DFT results

1. K4VS4 (P42/nmc): r2SCAN+rVV10 local magnetic moment on V 0.88 Bohr magnetons
2. tetragonal La2Ni4Si3P (P4mm): DFT-r2SCAN optical dielectric constant (real part, 633 nm) 3.5, imaginary part of the dielectric function at 633 nm 14
3. hexagonal intermetallic Gd6FeBi2 (P-62m): r2SCAN+rVV10 principal component of the electric field gradient at the iron site -2.92 ×10²¹ V/m², EFG asymmetry (Fe) 0.00, principal component of the electric field gradient at the bismuth site -6.14 ×10²¹ V/m², EFG asymmetry (Bi) 0.00, Bi quadrupolar coupling magnitude 62.7 MHz, highest Bi NQR frequency 10.4 MHz
4. Pd3Cu2Au4 (C2/m): DFT-r2SCAN average Bader volume per Pd atom 15.3 Å³, average Bader volume per Cu atom 11.3 Å³, average Bader volume per Au atom 17.5 Å³
5. tetragonal intermetallic YAl2Sn (P4/mmm): DFT-r2SCAN DOS at EF 0.48 per eV per atom
6. monoclinic Pu2C2I (C2/c): DFT-r2SCAN average volume per atom 21 Å3/atom
7. CuAl2-type Zr2Ni: DFT-r2SCAN intensity reflection coefficient at 450 nm 52 %, intensity reflection coefficient at 550 nm 62 %, intensity reflection coefficient at 633 nm 65 %, intensity reflection coefficient at 650 nm 66 %
8. ScTi3Rh4 (P4/mmm): DFT-r2SCAN interband ε2 averaged over 800–2500 nm 29